Simulation summary

r2SCAN+rVV10 gives a surface Ti atom (bonded to 5 N, and to Br of the adsorbate; level with the adsorbate-free surface's top heavy atom; one of 4 alike) beside intact adsorbed SiBr4 on bare TiN(100) (coverage 0.86 per nm²) (remark: partly dissociated, with a bond stretched by over 18%; at best metastable, as a reacted form is lower) a shortest bond length Ti-N of 2.07 Å, a longest bond length Ti-N of 2.24 Å and a bond length Ti-Br (to the adsorbate) of 2.60 Å.